DFT results

At the HSE06 level, Ni4TiGeO8 (space group F-43m) shows a V/N of 10 Å^3/atom.